Computed values

DFT-HSE06 run on theta-Al₂O₃, N on the O site, charge 0, spin 1/2, on the O site with 3 Al at a mean 1.79 Å, about Cs symmetry, nucleus: Al with 5 O at 1.88 to 2.02 Å and 1 N at 1.91 Å, 1.91 Å from the atom with the most spin (remark: the isotropic part lacks core polarization) finished: isotropic ²⁷Al HFCC = -29.2 MHz, ²⁷Al anisotropic hyperfine constant b (A∥ = a + 2b) = 0.79 MHz